Computed values

| Compound | Symmetry | System | Method | Result |
|---|---|---|---|---|
| Cu2SnBr6 | R-3 | sheet, 1 layer | HISS | electron affinity 5.0 eV |
| Ca2CuO3 | Immm | Br substituting for O (next to 1 Cu), 1 in 15 | PBEsol | D(E) averaged from about 0.4 eV below to about 0.4 eV above EF 0.177 states/eV per atom |